Simulation summary

Calculations on N on O's site next to Sc on Zr's site in monoclinic ZrO2 in P21/c (charge -1, spin 1/2, on the O site with 4 Zr at a mean 2.21 Å, about C1 symmetry, nucleus: Zr with 6 O at 2.09 to 2.25 Å and 1 N at 2.21 Å, 2.21 Å from the atom with the most spin) with HSE06 hybrid DFT (remark: this charge is never the stable one; the isotropic part is numerically unsure by about 3 MHz; the isotropic part lacks core polarization) yield an isotropic ⁹¹Zr HFCC of 10.7 MHz.